compound & symmetry & system & functional & remark & result \\
\hline
ordered CdSe₀.₈S₀.₂ & P3m1 & Se vacancy, site 1b at 1/3 2/3 0.82 & r2SCAN+rVV10 with HSE06 band edges & further charges may be stable & emission width at 300 K (hole capture at charge +1) 0.37 eV \\
β-gallium(III) oxide & C2/m & W dopant on a Ga site, site 4i at 0.34 0 0.19 & DD-RSH-CAM & - & emission width at 300 K (electron capture at charge +3) 0.77 eV \\
CdS & P63mc & Co on Cd's site, site 2a at 0 0 0 & r2SCAN+rVV10 with HSE06 band edges & further charges may be stable & emission width at 300 K (electron capture at charge +1) 0.28 eV \\
Ag₂O₉Ti₄ & C2/m & Ti self-interstitial & r2SCAN with HSE06 band edges & further charges may be stable & emission width at 300 K (electron capture at charge +3) 0.44 eV \\